Computed values

1. BaCu3Au2 in P6/mmm: r²SCAN formation energy per atom -0.24 eV per atom
2. Ga2Co3Mn7C2 in I4/mmm: r²SCAN formation energy per atom -0.14 eV per atom
3. TlKTe2 in I-4: PBEsol formation energy per atom -0.51 eV per atom
4. Mn3Co2Si3 in Pn-3m: PBE formation energy per atom -0.41 eV per atom
5. chromium diboride in P6_3/mmc: r²SCAN formation energy per atom 0.12 eV per atom [experimental value: CrB2 (hexagonal, P6/mmm): formation enthalpy -125.5 kJ/mol, or -0.4336 eV/atom (298 K)]
6. VZr3As5 in P6_3/mcm: r²SCAN formation energy per atom -0.84 eV per atom
7. LiMg2In in Cmcm: r²SCAN formation energy per atom -0.20 eV per atom
8. NaKSe2 in P6_3/mmc: r2SCAN+rVV10 formation energy per atom -1.03 eV per atom
9. RbHSO3 in R3m: rev-vdW-DF2 formation energy per atom -1.47 eV per atom
10. SnZr5 in P-62m: r²SCAN formation energy per atom -0.20 eV per atom
11. Ti2CoNi in Fm-3m, no spin: r²SCAN formation energy per atom -0.29 eV per atom
12. Au2CdO4 in I4_1/a: r2SCAN+rVV10 formation energy per atom -0.63 eV per atom